Relaxed structures from a DFT study of Pd at the Σ9 (111)/(-1-15)[1-10] asymmetric tilt grain boundary in fcc Cu

They can include metastable forms and reference structures, such as a clean host or a free molecule. Learned potentials proposed many of the starting structures, and made any amorphous part.

A slab (Cu215Pd), relaxed in r2SCAN with the first 36 atoms held:
216
Lattice="7.5851 0 0 0 13.1378 0 0 0 36.36" pbc="T T F"
Cu 0.634 2.524 16.839
Cu 3.162 2.524 16.839
Cu 5.69 2.524 16.839
Cu 1.898 9.424 17.022
Cu 4.426 9.424 17.022
Cu 6.955 9.424 17.022
Cu 0.634 4.901 17.358
Cu 3.162 4.901 17.358
Cu 5.69 4.901 17.358
Cu 0.634 11.555 17.568
Cu 3.162 11.555 17.568
Cu 5.69 11.555 17.568
Cu 1.898 0.599 17.704
Cu 4.426 0.599 17.704
Cu 6.955 0.599 17.704
Cu 0.634 7.413 17.713
Cu 3.162 7.413 17.713
Cu 5.69 7.413 17.713
Cu 1.898 3.541 19.184
Cu 4.426 3.541 19.184
Cu 6.955 3.541 19.184
Cu 0.634 10.026 19.457
Cu 3.162 10.026 19.457
Cu 5.69 10.026 19.457
Cu 0.634 1.389 19.61
Cu 3.162 1.389 19.61
Cu 5.69 1.389 19.61
Cu 0.634 5.734 19.612
Cu 3.162 5.734 19.612
Cu 5.69 5.734 19.612
Cu 1.898 12.249 19.642
Cu 4.426 12.249 19.642
Cu 6.955 12.249 19.642
Cu 1.898 7.91 19.709
Cu 4.426 7.91 19.709
Cu 6.955 7.91 19.709
Cu 1.949 11.994 6.44
Cu 6.94 11.994 6.44
Cu 0.65 5.714 6.532
Cu 3.182 5.715 6.537
Cu 5.703 5.714 6.537
Cu 4.444 11.935 6.475
Cu 1.925 7.9 6.784
Cu 4.441 7.924 6.803
Cu 6.957 7.9 6.784
Cu 1.919 1.287 7.042
Cu 4.446 1.259 7.04
Cu 6.972 1.287 7.042
Pd 0.653 10.076 7.489
Cu 1.912 3.774 7.619
Cu 4.441 3.765 7.617
Cu 6.97 3.775 7.618
Cu 3.212 10.071 7.553
Cu 5.679 10.071 7.553
Cu 0.651 12.717 8.379
Cu 3.176 12.71 8.39
Cu 5.711 12.709 8.39
Cu 1.915 6.16 8.545
Cu 4.443 6.163 8.548
Cu 6.972 6.159 8.545
Cu 0.651 2.052 9.02
Cu 3.179 2.05 9.018
Cu 5.707 2.051 9.018
Cu 4.445 8.562 9.148
Cu 1.934 8.546 9.151
Cu 6.957 8.546 9.152
Cu 1.918 10.97 9.69
Cu 4.442 10.969 9.683
Cu 6.965 10.97 9.689
Cu 0.649 4.419 9.781
Cu 3.178 4.417 9.78
Cu 5.705 4.418 9.78
Cu 1.911 0.307 10.428
Cu 4.441 0.306 10.425
Cu 6.971 0.306 10.428
Cu 0.649 6.888 10.572
Cu 3.179 6.887 10.575
Cu 5.704 6.888 10.575
Cu 1.911 2.714 11.12
Cu 4.439 2.713 11.12
Cu 6.966 2.714 11.12
Cu 0.647 9.297 11.175
Cu 3.176 9.299 11.182
Cu 5.703 9.299 11.183
Cu 4.436 5.149 11.836
Cu 1.908 5.15 11.835
Cu 6.965 5.15 11.836
Cu 0.643 11.705 11.753
Cu 3.171 11.707 11.751
Cu 5.7 11.707 11.751
Cu 0.643 1.031 12.51
Cu 3.172 1.03 12.51
Cu 5.699 1.03 12.51
Cu 1.908 7.622 12.655
Cu 4.436 7.622 12.659
Cu 6.965 7.622 12.655
Cu 0.641 3.453 13.187
Cu 3.169 3.452 13.187
Cu 5.698 3.452 13.187
Cu 1.904 10.011 13.231
Cu 4.433 10.012 13.233
Cu 6.962 10.011 13.231
Cu 1.902 12.432 13.775
Cu 4.431 12.432 13.773
Cu 6.959 12.432 13.774
Cu 0.639 5.857 13.873
Cu 3.167 5.856 13.873
Cu 5.696 5.857 13.873
Cu 1.904 1.811 14.595
Cu 4.432 1.812 14.596
Cu 6.96 1.811 14.595
Cu 0.64 8.384 14.807
Cu 3.168 8.385 14.808
Cu 5.697 8.385 14.808
Cu 1.901 4.141 15.295
Cu 4.429 4.142 15.294
Cu 6.957 4.141 15.295
Cu 0.633 10.784 15.258
Cu 3.161 10.785 15.258
Cu 5.691 10.785 15.258
Cu 0.637 0.058 15.726
Cu 3.166 0.058 15.726
Cu 5.694 0.058 15.726
Cu 1.901 6.535 15.862
Cu 4.428 6.535 15.862
Cu 6.957 6.535 15.862
Cu 0.64 2.891 21.512
Cu 3.168 2.891 21.511
Cu 5.697 2.891 21.511
Cu 1.904 0.657 21.645
Cu 4.432 0.657 21.645
Cu 6.96 0.657 21.645
Cu 1.903 5.02 21.62
Cu 4.432 5.02 21.62
Cu 6.96 5.02 21.62
Cu 1.905 9.424 21.643
Cu 4.433 9.425 21.643
Cu 6.961 9.425 21.642
Cu 0.639 7.205 21.716
Cu 3.168 7.205 21.716
Cu 5.696 7.205 21.715
Cu 0.64 11.578 21.662
Cu 3.168 11.578 21.663
Cu 5.696 11.578 21.662
Cu 1.913 2.142 23.638
Cu 4.441 2.142 23.637
Cu 6.969 2.142 23.637
Cu 0.647 4.308 23.671
Cu 3.175 4.308 23.671
Cu 5.704 4.308 23.671
Cu 1.91 6.487 23.738
Cu 4.439 6.487 23.738
Cu 6.967 6.487 23.738
Cu 0.648 8.692 23.722
Cu 3.176 8.692 23.722
Cu 5.705 8.692 23.722
Cu 1.911 10.877 23.722
Cu 4.44 10.877 23.722
Cu 6.968 10.877 23.722
Cu 0.647 13.072 23.698
Cu 3.176 13.072 23.698
Cu 5.704 13.072 23.698
Cu 0.647 1.404 25.727
Cu 3.175 1.405 25.727
Cu 5.704 1.404 25.727
Cu 1.911 3.586 25.738
Cu 4.439 3.586 25.738
Cu 6.967 3.586 25.738
Cu 0.647 5.765 25.781
Cu 3.175 5.765 25.781
Cu 5.703 5.765 25.781
Cu 1.911 7.96 25.786
Cu 4.439 7.959 25.786
Cu 6.968 7.96 25.786
Cu 0.646 10.152 25.783
Cu 3.175 10.152 25.783
Cu 5.703 10.152 25.783
Cu 1.91 12.347 25.767
Cu 4.439 12.346 25.768
Cu 6.967 12.346 25.767
Cu 1.921 0.679 27.801
Cu 4.449 0.679 27.801
Cu 6.977 0.679 27.801
Cu 0.655 2.863 27.799
Cu 3.184 2.864 27.799
Cu 5.712 2.864 27.799
Cu 1.92 5.046 27.828
Cu 4.448 5.046 27.828
Cu 6.977 5.045 27.828
Cu 0.656 7.236 27.841
Cu 3.185 7.236 27.841
Cu 5.713 7.236 27.841
Cu 1.92 9.428 27.84
Cu 4.448 9.428 27.84
Cu 6.976 9.428 27.84
Cu 0.656 11.621 27.827
Cu 3.184 11.621 27.827
Cu 5.713 11.621 27.827
Cu 1.924 2.136 29.845
Cu 4.453 2.136 29.846
Cu 6.981 2.136 29.846
Cu 0.659 4.318 29.863
Cu 3.188 4.319 29.863
Cu 5.716 4.319 29.863
Cu 1.924 6.508 29.879
Cu 4.453 6.508 29.879
Cu 6.981 6.508 29.879
Cu 0.66 8.701 29.882
Cu 3.188 8.701 29.882
Cu 5.716 8.701 29.882
Cu 1.924 10.896 29.872
Cu 4.453 10.896 29.872
Cu 6.981 10.896 29.872
Cu 0.661 13.089 29.851
Cu 3.189 13.089 29.851
Cu 5.717 13.089 29.851

A slab (Cu215Pd), relaxed in r2SCAN with the first 36 atoms held:
216
Lattice="7.5851 0 0 0 13.1378 0 0 0 36.36" pbc="T T F"
Cu 0.634 2.524 16.839
Cu 3.162 2.524 16.839
Cu 5.69 2.524 16.839
Cu 1.898 9.424 17.022
Cu 4.426 9.424 17.022
Cu 6.955 9.424 17.022
Cu 0.634 4.901 17.358
Cu 3.162 4.901 17.358
Cu 5.69 4.901 17.358
Cu 0.634 11.555 17.568
Cu 3.162 11.555 17.568
Cu 5.69 11.555 17.568
Cu 1.898 0.599 17.704
Cu 4.426 0.599 17.704
Cu 6.955 0.599 17.704
Cu 0.634 7.413 17.713
Cu 3.162 7.413 17.713
Cu 5.69 7.413 17.713
Cu 1.898 3.541 19.184
Cu 4.426 3.541 19.184
Cu 6.955 3.541 19.184
Cu 0.634 10.026 19.457
Cu 3.162 10.026 19.457
Cu 5.69 10.026 19.457
Cu 0.634 1.389 19.61
Cu 3.162 1.389 19.61
Cu 5.69 1.389 19.61
Cu 0.634 5.734 19.612
Cu 3.162 5.734 19.612
Cu 5.69 5.734 19.612
Cu 1.898 12.249 19.642
Cu 4.426 12.249 19.642
Cu 6.955 12.249 19.642
Cu 1.898 7.91 19.709
Cu 4.426 7.91 19.709
Cu 6.955 7.91 19.709
Cu 0.651 5.728 6.536
Cu 3.179 5.728 6.536
Cu 5.707 5.728 6.536
Cu 1.917 11.898 6.5
Cu 4.445 11.898 6.5
Cu 6.974 11.898 6.5
Cu 1.913 7.931 6.805
Cu 4.441 7.931 6.805
Cu 6.97 7.932 6.805
Cu 1.918 1.252 7.047
Cu 4.447 1.252 7.047
Cu 6.975 1.252 7.047
Cu 1.913 3.771 7.612
Cu 4.442 3.771 7.613
Cu 6.97 3.771 7.613
Cu 0.653 10.05 7.573
Cu 3.182 10.05 7.573
Cu 5.71 10.05 7.573
Cu 0.652 12.704 8.397
Cu 3.18 12.704 8.397
Cu 5.709 12.704 8.397
Cu 1.915 6.164 8.545
Cu 4.444 6.164 8.545
Cu 6.972 6.164 8.545
Cu 0.651 2.051 9.014
Cu 3.179 2.051 9.014
Cu 5.708 2.051 9.014
Cu 1.918 8.555 9.153
Cu 4.446 8.555 9.154
Cu 6.975 8.555 9.153
Cu 1.913 10.964 9.688
Cu 4.442 10.964 9.687
Cu 6.97 10.964 9.688
Cu 0.648 4.418 9.776
Cu 3.177 4.418 9.777
Cu 5.705 4.418 9.776
Cu 1.913 0.307 10.43
Cu 4.441 0.307 10.43
Cu 6.969 0.307 10.43
Cu 0.649 6.886 10.574
Cu 3.178 6.886 10.574
Cu 5.706 6.886 10.574
Cu 1.91 2.714 11.117
Cu 4.438 2.714 11.117
Cu 6.966 2.714 11.117
Cu 0.647 9.298 11.183
Cu 3.176 9.298 11.183
Cu 5.704 9.298 11.183
Cu 1.907 5.148 11.834
Cu 4.436 5.148 11.834
Cu 6.964 5.148 11.834
Cu 0.642 11.706 11.753
Cu 3.171 11.706 11.753
Cu 5.699 11.706 11.753
Cu 0.642 1.031 12.511
Cu 3.171 1.031 12.51
Cu 5.699 1.031 12.51
Cu 1.908 7.621 12.656
Cu 4.437 7.621 12.656
Cu 6.965 7.621 12.656
Cu 0.641 3.452 13.186
Cu 3.169 3.452 13.186
Cu 5.698 3.452 13.186
Cu 1.904 10.011 13.232
Cu 4.432 10.011 13.233
Cu 6.961 10.011 13.232
Cu 1.902 12.432 13.775
Cu 4.43 12.432 13.775
Cu 6.958 12.432 13.775
Cu 0.639 5.856 13.872
Cu 3.168 5.856 13.872
Cu 5.696 5.856 13.872
Cu 1.904 1.812 14.595
Cu 4.432 1.811 14.595
Cu 6.96 1.812 14.595
Cu 0.64 8.385 14.807
Cu 3.168 8.385 14.807
Cu 5.697 8.385 14.808
Cu 1.901 4.142 15.294
Cu 4.429 4.142 15.294
Cu 6.958 4.142 15.295
Cu 0.633 10.785 15.258
Cu 3.161 10.785 15.259
Cu 5.689 10.785 15.258
Cu 0.637 0.059 15.726
Cu 3.166 0.058 15.726
Cu 5.694 0.058 15.727
Cu 1.901 6.535 15.862
Cu 4.429 6.534 15.862
Cu 6.957 6.535 15.862
Cu 0.639 2.892 21.51
Cu 3.167 2.892 21.51
Cu 5.696 2.892 21.51
Cu 1.903 0.657 21.644
Cu 4.431 0.657 21.645
Cu 6.96 0.657 21.644
Cu 1.903 5.021 21.619
Cu 4.431 5.021 21.62
Cu 6.96 5.021 21.619
Cu 1.904 9.423 21.644
Cu 4.432 9.424 21.642
Cu 6.96 9.423 21.644
Cu 0.638 7.205 21.716
Cu 3.167 7.205 21.717
Cu 5.695 7.205 21.716
Cu 0.639 11.577 21.662
Cu 3.168 11.577 21.662
Cu 5.696 11.577 21.662
Cu 1.911 2.143 23.634
Cu 4.44 2.143 23.635
Cu 6.968 2.143 23.634
Cu 0.645 4.31 23.671
Cu 3.174 4.31 23.67
Cu 5.703 4.309 23.67
Cu 1.909 6.487 23.739
Cu 4.437 6.487 23.741
Cu 6.966 6.487 23.739
Cu 0.646 8.691 23.724
Cu 3.176 8.691 23.724
Cu 5.702 8.691 23.725
Cu 1.91 10.876 23.721
Cu 4.438 10.875 23.724
Cu 6.966 10.876 23.721
Cu 0.646 13.071 23.696
Cu 3.174 13.07 23.696
Cu 5.703 13.07 23.696
Cu 0.647 1.406 25.722
Cu 3.174 1.405 25.721
Cu 5.704 1.405 25.721
Cu 1.91 3.587 25.735
Cu 4.439 3.588 25.735
Cu 6.967 3.588 25.735
Cu 0.646 5.769 25.785
Cu 3.174 5.767 25.784
Cu 5.704 5.767 25.784
Cu 1.911 7.96 25.788
Cu 4.439 7.959 25.793
Cu 6.967 7.96 25.789
Cu 0.646 10.152 25.783
Cu 3.172 10.15 25.786
Cu 5.705 10.15 25.786
Cu 1.909 12.346 25.766
Cu 4.439 12.347 25.763
Cu 6.969 12.346 25.766
Cu 1.919 0.679 27.796
Cu 4.448 0.682 27.792
Cu 6.977 0.68 27.795
Cu 0.654 2.862 27.793
Cu 3.182 2.862 27.792
Cu 5.711 2.862 27.792
Cu 1.92 5.043 27.827
Cu 4.447 5.045 27.827
Cu 6.974 5.042 27.827
Cu 0.655 7.23 27.846
Cu 1.923 9.433 27.842
Cu 4.447 9.43 27.841
Cu 6.971 9.433 27.843
Cu 0.655 11.621 27.832
Cu 3.184 11.626 27.823
Cu 5.712 11.626 27.823
Cu 3.182 7.238 27.85
Cu 5.714 7.237 27.85
Cu 1.922 2.135 29.842
Cu 4.45 2.136 29.84
Cu 6.979 2.136 29.842
Cu 0.658 13.1 29.85
Cu 3.191 13.102 29.846
Cu 5.712 13.103 29.847
Cu 0.658 4.305 29.862
Cu 3.189 4.304 29.862
Cu 5.711 4.304 29.86
Cu 1.94 6.466 29.893
Cu 4.45 6.496 29.883
Cu 6.961 6.466 29.893
Cu 3.219 8.703 29.895
Cu 5.682 8.703 29.895
Cu 1.942 10.938 29.883
Cu 4.451 10.91 29.871
Cu 6.959 10.937 29.884
Pd 0.659 8.703 29.987

A slab (Cu215Pd), relaxed in r2SCAN with the first 36 atoms held:
216
Lattice="7.5851 0 0 0 13.1378 0 0 0 36.36" pbc="T T F"
Cu 0.634 2.524 16.839
Cu 3.162 2.524 16.839
Cu 5.69 2.524 16.839
Cu 1.898 9.424 17.022
Cu 4.426 9.424 17.022
Cu 6.955 9.424 17.022
Cu 0.634 4.901 17.358
Cu 3.162 4.901 17.358
Cu 5.69 4.901 17.358
Cu 0.634 11.555 17.568
Cu 3.162 11.555 17.568
Cu 5.69 11.555 17.568
Cu 1.898 0.599 17.704
Cu 4.426 0.599 17.704
Cu 6.955 0.599 17.704
Cu 0.634 7.413 17.713
Cu 3.162 7.413 17.713
Cu 5.69 7.413 17.713
Cu 1.898 3.541 19.184
Cu 4.426 3.541 19.184
Cu 6.955 3.541 19.184
Cu 0.634 10.026 19.457
Cu 3.162 10.026 19.457
Cu 5.69 10.026 19.457
Cu 0.634 1.389 19.61
Cu 3.162 1.389 19.61
Cu 5.69 1.389 19.61
Cu 0.634 5.734 19.612
Cu 3.162 5.734 19.612
Cu 5.69 5.734 19.612
Cu 1.898 12.249 19.642
Cu 4.426 12.249 19.642
Cu 6.955 12.249 19.642
Cu 1.898 7.91 19.709
Cu 4.426 7.91 19.709
Cu 6.955 7.91 19.709
Cu 0.637 5.675 6.53
Cu 3.196 5.675 6.53
Cu 5.709 5.705 6.535
Cu 1.916 11.91 6.492
Cu 4.448 11.917 6.489
Cu 6.97 11.917 6.489
Pd 1.918 7.942 6.709
Cu 4.479 7.93 6.789
Cu 6.941 7.93 6.789
Cu 1.918 1.25 7.049
Cu 4.447 1.252 7.049
Cu 6.975 1.253 7.048
Cu 1.914 3.759 7.615
Cu 4.445 3.756 7.615
Cu 6.969 3.757 7.616
Cu 0.64 10.088 7.589
Cu 3.192 10.089 7.59
Cu 5.709 10.064 7.572
Cu 0.651 12.702 8.398
Cu 3.181 12.701 8.398
Cu 5.708 12.7 8.398
Cu 1.916 6.161 8.542
Cu 4.443 6.166 8.537
Cu 6.975 6.166 8.537
Cu 0.651 2.047 9.018
Cu 3.179 2.046 9.019
Cu 5.708 2.043 9.02
Cu 4.444 8.558 9.142
Cu 6.971 8.557 9.142
Cu 1.915 8.556 9.154
Cu 1.913 10.963 9.693
Cu 4.444 10.966 9.695
Cu 6.968 10.966 9.695
Cu 0.65 4.42 9.774
Cu 3.176 4.419 9.774
Cu 5.705 4.419 9.771
Cu 1.913 0.305 10.432
Cu 4.441 0.305 10.433
Cu 6.969 0.305 10.434
Cu 0.646 6.886 10.572
Cu 3.179 6.886 10.572
Cu 5.705 6.887 10.565
Cu 1.91 2.713 11.118
Cu 4.439 2.716 11.118
Cu 6.966 2.716 11.118
Cu 0.646 9.295 11.18
Cu 3.175 9.295 11.18
Cu 5.703 9.296 11.178
Cu 1.908 5.15 11.831
Cu 4.437 5.149 11.832
Cu 6.963 5.149 11.832
Cu 0.642 11.705 11.756
Cu 3.171 11.705 11.756
Cu 5.699 11.707 11.759
Cu 0.642 1.032 12.511
Cu 3.171 1.032 12.511
Cu 5.699 1.032 12.513
Cu 1.908 7.62 12.654
Cu 4.437 7.621 12.655
Cu 6.963 7.621 12.654
Cu 0.641 3.454 13.185
Cu 3.169 3.454 13.185
Cu 5.697 3.453 13.187
Cu 1.904 10.009 13.233
Cu 4.432 10.009 13.231
Cu 6.96 10.01 13.231
Cu 1.901 12.432 13.775
Cu 4.429 12.432 13.777
Cu 6.959 12.432 13.777
Cu 0.639 5.856 13.871
Cu 3.167 5.856 13.871
Cu 5.696 5.856 13.871
Cu 1.903 1.812 14.595
Cu 4.431 1.812 14.595
Cu 6.96 1.813 14.596
Cu 0.639 8.384 14.806
Cu 3.168 8.384 14.806
Cu 5.696 8.385 14.809
Cu 1.901 4.142 15.294
Cu 4.429 4.142 15.295
Cu 6.958 4.142 15.295
Cu 0.632 10.784 15.258
Cu 3.161 10.784 15.258
Cu 5.689 10.784 15.258
Cu 0.638 0.058 15.727
Cu 3.165 0.059 15.727
Cu 5.694 0.059 15.726
Cu 1.901 6.534 15.861
Cu 4.429 6.534 15.861
Cu 6.957 6.535 15.861
Cu 0.64 2.891 21.511
Cu 3.168 2.891 21.511
Cu 5.697 2.891 21.511
Cu 1.904 0.658 21.645
Cu 4.432 0.658 21.645
Cu 6.961 0.658 21.645
Cu 1.903 5.021 21.62
Cu 4.432 5.021 21.62
Cu 6.96 5.021 21.62
Cu 1.905 9.425 21.642
Cu 4.433 9.425 21.642
Cu 6.961 9.425 21.642
Cu 0.639 7.205 21.716
Cu 3.167 7.205 21.716
Cu 5.696 7.205 21.716
Cu 0.64 11.578 21.663
Cu 3.168 11.578 21.663
Cu 5.697 11.578 21.662
Cu 1.912 2.143 23.637
Cu 4.441 2.143 23.637
Cu 6.969 2.143 23.637
Cu 0.647 4.309 23.671
Cu 3.175 4.309 23.671
Cu 5.704 4.309 23.671
Cu 1.91 6.488 23.738
Cu 4.439 6.488 23.738
Cu 6.967 6.488 23.738
Cu 0.648 8.693 23.722
Cu 3.176 8.693 23.722
Cu 5.705 8.692 23.722
Cu 1.911 10.877 23.722
Cu 4.439 10.877 23.722
Cu 6.968 10.877 23.722
Cu 0.647 13.072 23.698
Cu 3.176 13.072 23.698
Cu 5.704 13.072 23.698
Cu 0.646 1.405 25.727
Cu 3.175 1.405 25.727
Cu 5.703 1.405 25.727
Cu 1.911 3.587 25.738
Cu 4.439 3.587 25.738
Cu 6.967 3.587 25.738
Cu 0.647 5.765 25.781
Cu 3.175 5.765 25.781
Cu 5.703 5.765 25.781
Cu 1.911 7.96 25.786
Cu 4.439 7.96 25.786
Cu 6.968 7.96 25.786
Cu 0.646 10.152 25.783
Cu 3.174 10.152 25.783
Cu 5.703 10.152 25.783
Cu 1.91 12.347 25.768
Cu 4.438 12.347 25.767
Cu 6.967 12.347 25.767
Cu 1.92 0.68 27.8
Cu 4.449 0.68 27.8
Cu 6.977 0.68 27.8
Cu 0.655 2.864 27.799
Cu 3.183 2.864 27.799
Cu 5.712 2.864 27.798
Cu 1.919 5.046 27.828
Cu 4.448 5.046 27.828
Cu 6.976 5.046 27.828
Cu 0.656 7.237 27.841
Cu 3.184 7.237 27.841
Cu 5.713 7.237 27.84
Cu 1.919 9.429 27.84
Cu 4.448 9.428 27.84
Cu 6.976 9.428 27.84
Cu 0.655 11.622 27.827
Cu 3.184 11.622 27.827
Cu 5.712 11.621 27.826
Cu 1.924 2.137 29.846
Cu 4.452 2.137 29.845
Cu 6.981 2.137 29.845
Cu 0.659 4.319 29.863
Cu 3.188 4.319 29.863
Cu 5.716 4.319 29.863
Cu 1.924 6.509 29.879
Cu 4.452 6.509 29.879
Cu 6.981 6.509 29.879
Cu 0.659 8.702 29.882
Cu 3.188 8.702 29.882
Cu 5.716 8.702 29.882
Cu 1.924 10.896 29.872
Cu 4.452 10.896 29.872
Cu 6.981 10.896 29.872
Cu 0.66 13.089 29.851
Cu 3.189 13.089 29.851
Cu 5.717 13.089 29.851
